Computed values

orthorhombic TaNiP2 in Pnma; DFT-r2SCAN; real part ε1 of the complex permittivity for 633 nm light: 3.5; imaginary permittivity ε″ at 633 nm: 19
La2AuO2 in I4/mmm; DFT-r2SCAN; real part ε1 of the complex permittivity for 633 nm light: 4.2; imaginary permittivity ε″ at 633 nm: 1.0
Rh3PdZn4 in I4/mmm; DFT-r2SCAN; real part ε1 of the complex permittivity for 633 nm light: -2.0; imaginary permittivity ε″ at 633 nm: 17
hexagonal NdCdTl in P6_3/mmc; DFT-r2SCAN; real part ε1 of the complex permittivity for 633 nm light: 2.7; imaginary permittivity ε″ at 633 nm: 19
tetragonal ZrTi2Fe in P4/mmm; DFT-r2SCAN; real part ε1 of the complex permittivity for 633 nm light: -0.97; imaginary permittivity ε″ at 633 nm: 24
monoclinic Y2NiPt in P2_1/m; DFT-r2SCAN; real part ε1 of the complex permittivity for 633 nm light: -2.1; imaginary permittivity ε″ at 633 nm: 18
tetragonal NbNi5Zn2 in I4/mmm; DFT-r2SCAN; real part ε1 of the complex permittivity for 633 nm light: -3.8; imaginary permittivity ε″ at 633 nm: 48
tetragonal RhPt2Au in P4/mmm; DFT-r2SCAN; real part ε1 of the complex permittivity for 633 nm light: -19; imaginary permittivity ε″ at 633 nm: 25
monoclinic Ca2ZnSi in P2_1/m; DFT-r2SCAN; real part ε1 of the complex permittivity for 633 nm light: -2.5; imaginary permittivity ε″ at 633 nm: 18
tetragonal CaLa2Mg5 in I4/mmm; DFT-r2SCAN; real part ε1 of the complex permittivity for 633 nm light: -8.9; imaginary permittivity ε″ at 633 nm: 20
tetragonal CaNiPtGe2 in I-4m2; DFT-r2SCAN; real part ε1 of the complex permittivity for 633 nm light: -2.7; imaginary permittivity ε″ at 633 nm: 9.2
tetragonal La2Pd4InAs3 in P-4m2; DFT-r2SCAN; real part ε1 of the complex permittivity for 633 nm light: 3.4; imaginary permittivity ε″ at 633 nm: 16
tetragonal Ba2ZnGa7 in P-4m2; DFT-r2SCAN; real part ε1 of the complex permittivity for 633 nm light: 2.2; imaginary permittivity ε″ at 633 nm: 28
orthorhombic LaAu3Bi in Cmcm; DFT-r2SCAN; real part ε1 of the complex permittivity for 633 nm light: -5.4; imaginary permittivity ε″ at 633 nm: 18
tetragonal ZrCo2SiB in I4mm; DFT-r2SCAN; real part ε1 of the complex permittivity for 633 nm light: -1.9; imaginary permittivity ε″ at 633 nm: 17
tetragonal BiZrGe2O8 in I-4m2; DFT-r2SCAN; real part ε1 of the complex permittivity for 633 nm light: 4.6; imaginary permittivity ε″ at 633 nm: 1.4
Sc3Pt4In4 in Immm; DFT-r2SCAN; real part ε1 of the complex permittivity for 633 nm light: -7.2; imaginary permittivity ε″ at 633 nm: 19
Ba4LaSn3O12 in Im-3m; DFT-r2SCAN; real part ε1 of the complex permittivity for 633 nm light: 3.3; imaginary permittivity ε″ at 633 nm: 0.20
tetragonal LaTaAsO in P4/nmm; DFT-r2SCAN; real part ε1 of the complex permittivity for 633 nm light: 12; imaginary permittivity ε″ at 633 nm: 5.8
tetragonal LaGa6 in P4/nbm; DFT-r2SCAN; real part ε1 of the complex permittivity for 633 nm light: -3.6; imaginary permittivity ε″ at 633 nm: 35
trigonal Sr3Au2Zn2Sb4 in P-3m1; r2SCAN+rVV10; real part ε1 of the complex permittivity for 633 nm light: 25; imaginary permittivity ε″ at 633 nm: 11
tetragonal La2Zn4AlSi3 in P-4m2; DFT-r2SCAN; real part ε1 of the complex permittivity for 633 nm light: 2.5; imaginary permittivity ε″ at 633 nm: 25
tetragonal Sc2HfRh9 in P4/mmm; DFT-r2SCAN; real part ε1 of the complex permittivity for 633 nm light: -20; imaginary permittivity ε″ at 633 nm: 23
orthorhombic In7Ga5 in Pmm2; DFT-r2SCAN; real part ε1 of the complex permittivity for 633 nm light: -46; imaginary permittivity ε″ at 633 nm: 17